DFT results

r2SCAN+U gives RbPb2MoF8 (P2/m) a molybdenum electric field gradient (V_zz) of -3.84 ×10²¹ V/m², a η_Q(Mo) of 0.69, a modulus of the molybdenum nuclear quadrupole coupling e²Qq/h of 2.04 MHz and a highest-frequency Mo NQR line of 0.569 MHz.
DFT-r2SCAN predicts that Rb3IO5 (Cmcm) has a theoretical lowest direct bandgap of 2.71 eV and a theoretical E_g^SOC of 2.71 eV.
r2SCAN+rVV10 predicts that (NO2)BF4 (P21/c) has a modulus of the nitrogen nuclear quadrupole coupling e²Qq/h of 0.238 MHz and a highest-frequency N NQR line of 0.199 MHz.
r2SCAN+rVV10 gives Y6GeAs2Te3 (C2/m) an average volume of yttrium atoms by Bader partitioning of 16.4 Å³, an average volume of germanium atoms by Bader partitioning of 35.2 Å³, an average volume of arsenic atoms by Bader partitioning of 34.3 Å³ and an average volume of tellurium atoms by Bader partitioning of 40.2 Å³.
DFT-r2SCAN gives Na2TiGeS5 (Cmc21) a mean atomic volume of 21.4 Å³/atom.
r2SCAN shifted to the HSE06 gap gives K2Pu(BO3)2 (R-3m) a long-wavelength refractive index of 1.74, a high-frequency dielectric constant of 3.03, a real part of the complex refractive index at 589 nm of 1.77, a long-wavelength birefringence of 0.119, a birefringence (λ = 589 nm) of 0.141 and an Abbe value of 27.
DFT-r2SCAN predicts that Ti3Ru2Ag (P4/mmm) has a mean atomic volume of 15.4 Å³/atom.
r2SCAN+rVV10 gives C16H12Cl4CuN2O5 (P-1) an enthalpy of formation of -0.33 eV per atom.